At the rVV10 level, AsSI in P2_1/m shows an electron effective mass m* of 0.22 m_0.